## BaPdSn3, thin film exposing the (100) face, around 10 angstroms thick, outermost palladium swapped out for gold
PBEsol results
workfunction: 3.72 eV

## monoclinic Zn4HgSeTe4 (Cm, no. 8)
Stillinger-Weber (force field) results
cell volume per atom: 28.1 Å^3/atom

## monoclinic TaW2Mo4 (Cm, no. 8)
r²SCAN results
separation of the closest pair of atoms: 2.717 Å

## rhombohedral Ti2V3Ir (R-3m, no. 166)
PBEsol results
incompressibility: 201 GPa

## monoclinic HfV2SnS8 (Pm, no. 6)
rev-vdW-DF2 results
net magnetization: 0.16 μB per atom

## tetragonal ZrScTi2Ni8Al4 (I4/mmm, no. 139)
PBEsol results
mean density of states in a window of roughly ±0.4 eV centred on EF: 0.704 states/eV per atom
mixing enthalpy with respect to P4/mmm ScTiNi4Al2 and P4/mmm ZrTiNi4Al2: -1.183 meV per atom

## orthorhombic Zr5Rh2Pt (Fmmm, no. 69)
HSE06 results
mean density of states in a window of roughly ±0.4 eV centred on EF: 0.836 states/eV per atom

## tetragonal SrNbO3 (I4/mcm, no. 140), neutral vacant Nb site, vs. pure elements, 30 atoms/cell
optB88-vdW results
remark: doubtful: it includes the strain energy of another functional's geometry
formation energy: 3.24 eV